DFT (r2SCAN) predicts that the (N_{O}–Ga_{Zn}) defect complex in indium gallium zinc oxide InGaZnO4 [P2/m] (cation-ordered structure, lowest-energy configuration for each charge state) (remark: not checked against measurements) has a lowest principal value of the elastic dipole (positive if it expands the crystal) (charge 0) of -2.1 eV, a middle principal value of the elastic dipole (positive if it expands the crystal) (charge 0) of -1.8 eV and a highest principal value of the elastic dipole (positive if it expands the crystal) (charge 0) of 1.1 eV.

r2SCAN+rVV10 predicts that initially bare Si0.5Ge0.5(100), with buckled dimers (p(2×2)), after adsorbing 16.3 F per nm² (in-plane supercell area: 1.23 nm2) (remark: a rebuilt layer, which a real surface needn't reach; one random arrangement of the alloy) has a mean Bader charge before the modification (surface Ge bonded to 1 F of the added atoms) of 0.02 e, a mean Bader charge after the modification (surface Ge bonded to 1 F of the added atoms) of 0.47 e, a mean length of the intact back bonds to Ge, Si before the modification (surface Ge bonded to 1 F of the added atoms) of 2.486 Å and a mean length of the intact back bonds to Ge, Si after the modification (surface Ge bonded to 1 F of the added atoms) of 2.429 Å.

ωB97M-V/C-PCM//B3LYP-D4 gives the aqueous wet-etch step in which HF breaks the Ge-H bond of GeH(GeH3)2-H (a cluster model for germanium) (direct reaction in 1 M etchant without forming an adduct, 4 extra explicit solvent waters) (remark: this method missed its lab check; the change with temperature is unreliable; ωB97M-V's barriers for Ge and SiGe are far above those from measured etch rates) a log10 of the Eyring rate per bond in s⁻¹ (80 °C, 1 mol/L of etchant) of -11.9.

HSE06 on r2SCAN geometries predicts that a Ga atom (bonded to 4 O; 3.54 Å from the defect) at an O vacancy (charge 0; the missing O was bonded to 1 In and 2 Ga; nearest metals In at 1.6 Å, Ga at 1.7 Å, Ga at 2.1 Å, Ga at 3.5 Å and Ga at 3.7 Å) in non-crystalline In–Ga–Zn oxide with [In]:[Ga]:[Zn] = 1:2:1 (remark: such values missed their lab check; a learned potential made the glass) has a quadrupole coupling C_Q of ⁷¹Ga of 16.6 MHz.

ωB97M-V//ωB97X-D3(BJ) predicts that the gas-phase dissociation Mo(NtBu)2(NH2)2⁺ → Mo(NtBu)(NH2)2 + NtBu⁺ (rearranged) (remark: not checked against measurements; a ground state's spin is unsure) has a dissociation energy at 0 K of 3.23 eV.

LAK ΔSCF on r2SCAN geometries predicts that an O atom (neighbours Ga at 1.85 Å (which has 4 O), Ga at 1.86 Å (5 O), Zn at 1.91 Å (4 O)) in non-crystalline In–Ga–Zn oxide with [In]:[Ga]:[Zn] = 2:1:3 (pristine, quenched model 1) (remark: not checked against measurements; a learned potential made the glass) has a core-level O 1s binding-energy shift (relative to its element's mean in the defect-free film) of 0.54 eV.

PBEsol ΔSCF on r2SCAN+rVV10 geometries predicts that an O atom (in C2H4O; bonded to C, and to Si of the surface) of reacted MeCHO (inserted into a surface Si-Si bond) on OH/H-terminated Si(100)-(2×1) (one of each per dimer, all OH on the same side of the dimer row) (adsorbate coverage of 0.85 per nm²) (remark: other products may be lower) has a core-level O 1s binding energy (from the vacuum level of the adsorbate-free surface, calibrated to one measured line) of 536.18 eV.

scalar-relativistic PBE0 gives the isolated neutral Cl–Mo diatomic system (lowest state found, referenced to the free atoms) (remark: not checked against measurements) an interaction energy (0.25 Å apart) of 7755.9 eV, an interaction energy (0.3 Å apart) of 5105.0 eV, an interaction energy (0.35 Å apart) of 3559.3 eV, an interaction energy (0.4 Å apart) of 2508.8 eV, an interaction energy (0.45 Å apart) of 1785.1 eV and an interaction energy (0.5 Å apart) of 1307.5 eV.

r2SCAN + T-matrix and Boltzmann transport gives B_{C} in cubic diamond (C) (defects of charge -1 at 1 × 10²⁰ cm⁻³, no scattering by free electrons or holes) (remark: this method missed its lab check on dopants that give free carriers) a mean phonon-defect scattering rate (4 THz) of 0.0055 ns⁻¹, a mean phonon-defect scattering rate (6 THz) of 0.029 ns⁻¹, a mean phonon-defect scattering rate (8 THz) of 0.094 ns⁻¹, a mean phonon-defect scattering rate (12 THz) of 0.57 ns⁻¹, a mean phonon-defect scattering rate (16 THz) of 3.7 ns⁻¹ and a mean phonon-defect scattering rate (24 THz) of 8.4 ns⁻¹.

HSE06 + Boltzmann transport with a constant mean free path predicts that ZrTi2O [Cmmm] (r2SCAN structure, axes c < a < b) (remark: the same calculation in r2SCAN missed its lab check; the mean Hall coefficient's sign depends on the scattering that is assumed) has an ordinary weak-field Hall coefficient at 295 K (negative if electron-like) (field along a) of -0.556 ×10⁻¹⁰ m³/C, an ordinary weak-field Hall coefficient at 295 K (negative if electron-like) (field along b) of 1.12 ×10⁻¹⁰ m³/C, an ordinary weak-field Hall coefficient at 295 K (negative if electron-like) (field along c) of -2.85 ×10⁻¹⁰ m³/C and an ordinary weak-field Hall coefficient at 295 K (negative if electron-like) (averaged over directions) of -0.761 ×10⁻¹⁰ m³/C.

DLPNO-CCSD(T)/CBS//B3LYP-D4 plus ωB97M-V/SMD solvation predicts that the Si–C bond-breaking reaction between H2O and the organosilicate low-k model compound Si(CH3)3-CH3 in the aqueous phase (3 further explicit waters, in pure water, dissociative path) (remark: this method missed its lab check; the change with temperature is unreliable) has a log10 of the Eyring rate per bond in s⁻¹ (80 °C, in pure water) of -22.6 and a log10 of the Eyring rate per bond in s⁻¹ (160 °C, in pure water) of -17.3.

harmonic transition-state theory on r2SCAN+rVV10//rev-vdW-DF2 gives the reaction Ti(N(CH3)2)2NCl* → Ti(N(CH3)2)2Cl* + N* on N/Ti-terminated TiN(100) (remark: the same calculation in rev-vdW-DF2 missed its lab check on barriers) a log10 of the forward rate constant in s⁻¹ (200 °C) of -20.4, a log10 of the forward rate constant in s⁻¹ (300 °C) of -14.5, a log10 of the forward rate constant in s⁻¹ (400 °C) of -10.3 and a log10 of the backward rate constant in s⁻¹ (300 °C, per site at unit coverages) of 11.0.

DFT (r2SCAN) predicts that fluorine at the coincidence boundary joining the (110) planes of molybdenum and body-centred cubic tantalum (site: most stable interstitial, area per solute: 0.63 nm², matched surface cells: 9:8, rotation: 19.5°, Ta strain: 1.1% and 1.1%) (remark: not checked against measurements; an idealized interface, with no sites tried inside the Ta; an atom of the conductor has entered the other material; a lower, rearranged form isn't counted) has a segregation energy from a substitutional site in bulk Mo (negative if bound) of -1.22 eV.

ωB97M-V//ωB97X-D3(BJ) predicts that gaseous TiO(OH)2 (name: dihydroxooxotitanium) has a change in the cation's energy on relaxing from the neutral's geometry of -1.30 eV and a change in the anion's energy on relaxing from the neutral's geometry of -0.27 eV.

rev-vdW-DF2 gives the reaction of adsorbed NH2 with adsorbed O to form adsorbed NH and adsorbed OH on the Si-terminated (112) surface of WSi2 in the tetragonal structure (remark: this method missed its lab check; the surface itself rearranges) an activation barrier from the separately adsorbed reactants of 1.15 eV.

ωB97M-V//PBE0-D3(BJ) predicts that the gas-phase reaction Ge(vinyl)Cl3 → GeHCl3 + C2H2 (remark: not checked against measurements) has an activation enthalpy at 298 K (one step) of 402.3 kJ/mol, a Gibbs energy of activation at 298 K and 1 bar (one step) of 403 kJ/mol, a Gibbs energy of activation at 500 K and 1 bar (one step) of 403 kJ/mol and a Gibbs energy of activation at 700 K and 1 bar (one step) of 402 kJ/mol.